formula  case  functional  remark  result
otherwise bare anatase TiO₂(101) slab carrying 2.6 adsorbed HF per nm²  1.16 nm² surface cell  r²SCAN+rVV10  from a provisional projection  back-bond strength as mean ICOHP before modification, O–Ti bonds that stay intact at surface O bonding to 1 added H -5.92 eV; mean ICOHP of the intact O–Ti back bonds after modification, for surface O bonded to 1 added H -3.72 eV
dissociation of gaseous FeI into Fe and I atoms  -  CCSD(T)//ωB97X-D3(BJ)  not checked against measurements; includes a large, rough spin-orbit shift; a ground state's spin is unsure  bond dissociation energy at 0 K 2.09 eV
Si(111), with one H on each top Si atom  etch step (*Si)SiF3 → *SiF + SiF2(g) (SiF2 leaving; once the site has reacted with 2 HF), 1.15 nm² cell  HSE06-D3(BJ)//r²SCAN+rVV10 with a ωB97M-V cluster correction  r2SCAN+rVV10 missed its lab check on desorption  ΔE_rxn including desorption of the products 1.85 eV; desorption energy of the product molecule 0.44 eV
zinc-blende indium phosphide  substitutional Al on the In site, neutral charge state, defect density 1×10²⁰ cm⁻³  HSE06 (partly with r²SCAN force constants) + T-matrix and Boltzmann transport  the same calculation in r2SCAN missed its lab check  phonon thermal conductivity at 200 K 52.0 W m-1 K-1; phonon thermal conductivity at 400 K 28.8 W m-1 K-1; phonon thermal conductivity at 600 K 19.4 W m-1 K-1